DFT results

formula  symmetry  method  result
SrCd<sub>2</sub>O<sub>3</sub>  Immm, orthorhombic  HSE  calculated band gap 1.99 eV
Ti<sub>6</sub>CoPd<sub>5</sub>  C2/m, monoclinic  r²SCAN  nearest neighbours (Ti–Co) 2.60 Å; nearest neighbours (Ti–Pd) 2.66 Å
Y<sub>3</sub>Al<sub>2</sub>Si<sub>4</sub>  C2/m, monoclinic  r²SCAN  resistivity times mean free path along worst axis 23.4 ×10⁻¹⁶ Ω m²
CoSc7Cl12  R-3  r²SCAN  electron effective mass 22.00 m_e